evGW0@r²SCAN gives trigonal InSc4YN6 in P3m1 a calculated minimum direct band gap of 2.230 eV.